Task: estimate the PBEsol on r2SCAN geometries result for vacancy-mediated Sb diffusion in Ta (space group No. 229) (on the Ta sublattice, in a pair with one Ta vacancy) (remark: the same calculation in r2SCAN missed its lab check on differences between solutes).
Answer: activation energy of diffusion with equilibrium vacancies 3.78 eV and activation energy for diffusion with a frozen-in vacancy concentration 0.51 eV

Task: estimate the optB88-vdW//rev-vdW-DF2 result for the elementary step SiHF* → SiF* + H* on the Si-terminated (210) surface of HfSi (cell with b < c < a) (remark: the same calculation in rev-vdW-DF2 missed its lab check).
Answer: barrier height from the adsorbed reactant to the transition state 0.61 eV

Q: What does r2SCAN+rVV10 give for ZB AlN containing 16.7% magnesium and 16.7% germanium (cation basis) (fully relaxed, single Al$_{32}$Mg$_{8}$Ge$_{8}$N$_{48}$ SQS)?
A: The CN_eff(N) is 3.8 and the average bond distance of N to its bonded neighbors is 1.904 Å.

Task: estimate the r2SCAN+rVV10 result for the band of the rock of CH3 bonded to C (mixed with the rock of CH2 bonded to C and Ru; the higher in wavenumber of 2 such; one mode per cell) at the reacting site after the step O-H* + Ru(EtCp)(dmpd) → O-Ru(dmpd)* + EtCpH (dmpd = 2,4-dimethylpentadienyl) on (101) surface of α-cristobalite SiO$_{2}$ with 4.9 Q³ silanols/nm² (computational cell 1.6 nm² in area) (remark: such values missed their lab check in r2SCAN+rVV10; the product may have lower forms).
Answer: band position (harmonic approximation) 1083 cm^-1

Q: What does GGA-PBEsol give for migration of the complex of substitutional Co and a vacancy on Rh sites along the Σ3 (111) symmetric tilt grain boundary about [1-10] in CsCl-structured RhAl (remark: not checked against measurements; a path might leave an antisite behind; may depend on the cell's width)?
A: The migration energy along [1-10] is 2.61 eV, the migration energy along [11-2] is 2.61 eV, the excess migration barrier over bulk for the easiest direction is -1.01 eV and the migration barrier in the easiest direction minus the bulk's, plus the segregation energy is -1.23 eV.

Task: estimate the r2SCAN+rVV10//rev-vdW-DF2 result for CH$_{3}$CH$_{2}$I* → CH$_{2}$CH$_{2}$I* + H* on Mo(110), 1.1 C6H5CH3 per nm² precoverage (slab area 1.75 × 10⁻¹⁴ cm² per cell) (remark: not checked against measurements; an adsorbed state may be short-lived).
Answer: reaction energy at infinite separation of the adsorbed species 0.06 eV

Q: What does r²SCAN give for Al on Zr's site next to Ca on Zr's site in monoclinic ZrO2 (space group P21/c) (charge -3) (remark: such values missed their lab check)?
A: The oxygen 1s initial-state core-level shift (CLS) in binding energy with respect to the pristine crystal, for the one atom with the highest value among 3 inequivalent types 3.1 Å from the center of the defect is -0.66 eV, the O 1s E$_{B}$(defective) − E$_{B}$(pristine) in the initial-state picture for an atom 3.2 Å from the defect centre is -0.92 eV, the O 1s E$_{B}$(defective) − E$_{B}$(pristine) in the initial-state picture for an atom 3.4 Å from the defect centre is -1.29 eV, the O 1s E$_{B}$(defective) − E$_{B}$(pristine) in the initial-state picture for an atom 3.5 Å from the defect centre is -0.71 eV, the O 1s E$_{B}$(defective) − E$_{B}$(pristine) in the initial-state picture for an atom 3.9 Å from the defect centre is -0.50 eV and the O 1s E$_{B}$(defective) − E$_{B}$(pristine) in the initial-state picture for an atom 4.0 Å from the defect centre is -0.81 eV.

Q: What does r²SCAN give for an O atom (bonded to 3 In and 1 Ga; 2.69 Å from the defect) at an O vacancy (charge +2; the missing O was bonded to 2 In and 2 Ga; nearest metals Ga at 2.3 Å, Ga at 2.3 Å, In at 2.4 Å, In at 2.4 Å and In at 3.6 Å) in In-Ga-O in the amorphous phase (In:Ga at. ratio 2:1) (remark: such values missed their lab check; a learned potential made the glass)?
A: The ¹⁷O quadrupole coupling constant (C_Q) is 2.63 MHz and the quadrupolar asymmetry parameter η$_{Q}$ is 0.69.

Q: What does r²SCAN give for NbAl$_{3}$ (space group No. 139) (tI8 D0₂₂, shear loading on (001) toward [010], all other stresses relaxed)?
A: The strain along the plane normal under 21% shear is 3.4 %.

Q: What does r2SCAN ΔSCF on HSE06 geometries give for an In atom (bonded to 5 O at 2.11 to 2.41 Å and 1 Cl at 2.58 Å; bonded to the added Cl; 0.4 Å into the amorphous Al2O3 from the interface) at an O vacancy with added Cl (charge +1; 2.1 Å into the amorphous Al2O3 from the interface) in a stack of a-Al$_{2}$O$_{3}$/a-InGaZnO$_{4}$ stack (remark: atoms' shifts narrowly missed their lab check; one small model of the interface; includes a wider rearrangement of the stack)?
A: The In 3d core-level shift relative to the same atom in the defect-free structure is 0.74 eV.

Q: What does r2SCAN+rVV10 give for initially bare Au(100), after adsorbing 3.0 F per nm² (1.34 nm² cell)?
A: The broken backbonds per supercell is 0.

Q: What does r²SCAN give for the $\mathrm{Nb_{Hf}}$–$\mathrm{Ca_{Hf}}$ pair in monoclinic HfO$_{2}$ (space group No. 14) (charge -1, atom: O with 1 Nb at 1.87 Å, 1 Hf at 2.10 Å and 1 Ca at 2.38 Å, 1.9 Å from the defect)?
A: The ground-state q$_{Bader}$(O) is -1.19 e and the Bader charge difference Δq of O (defective minus pristine crystal) is 0.10 e.

Task: estimate the r²SCAN result for an O atom (bonded to 2 In and 1 Zn; 3.88 Å from the defect) at interstitial H (charge -1; as H on metal; nearest metals Zn at 1.7 Å, Zn at 1.7 Å, Zn at 2.9 Å, Zn at 3.1 Å and Zn at 3.2 Å) in In-Zn-O in the amorphous phase (In:Zn at. ratio 1:5) (remark: such values missed their lab check; a learned potential made the glass; usually not the lowest form at this charge).
Answer: ¹⁷O quadrupole coupling constant (C_Q) 4.34 MHz and quadrupolar asymmetry parameter η$_{Q}$ 0.79

Task: estimate the ωB97M-V/SMD//B3LYP-D4 result for the Si(CH$_{3}$)(NH$_{2}$)$_{2}$-NHSiH$_{3}$ cluster model of SiCN at the first transition state of silicon–nitrogen bond scission by H$_{2}$F$_{3}$⁻ in water (3 further explicit waters, etchant at 1 mol/L, associative path; at this point: Si-F forms).
Answer: WBI(Si–N_leaving) 0.83, intrinsic atomic orbital (IAO) charge on the Si center 1.68 e, IAO charge on the leaving N -1.17 e and WBI(Si–F, forming) 0.15

Task: estimate the LAK on r2SCAN geometries result for an O atom (bonded to 4 In; 1.88 Å from the defect) at an O vacancy with one H 3.1 Å away (charge -1; as H on metal; the missing O was bonded to 4 In; the metals nearest to the vacant site are In at 1.7 Å, In at 1.9 Å, In at 2.2 Å, In at 3.1 Å and In at 3.7 Å) in amorphous In-Ga-Zn-O (In:Ga:Zn = 10:1:1) (remark: such values missed their lab check; a learned potential made the glass; it may ionize in a larger cell; metals trap two of the electrons, and in HSE06 such forms are almost never as stable as charge +1).
Answer: ¹⁷O quadrupole coupling constant (C_Q) 2.30 MHz

Q: What does harmonic transition-state theory on rev-vdW-DF2 give for the dissociation of adsorbed IrH(PF$_{3}$)$_{4}$ into adsorbed Ir(PF$_{3}$)$_{4}$ and H on CO-precovered Ir(111) (5.6 CO per nm²) (slab area 1.61 × 10⁻¹⁴ cm² per cell) (remark: this method missed its lab check on clean surfaces' barriers; an adsorbed state may be short-lived; the barrier may be too high, as the path starts above the reactants' lowest state; may be too fast, as any rise to the separated fragments isn't counted)?
A: The log10 k$_{f}$(200 °C) in s⁻¹ is 0.3, the log10 k$_{f}$(300 °C) in s⁻¹ is 2.4 and the log10 k$_{f}$(400 °C) in s⁻¹ is 3.9.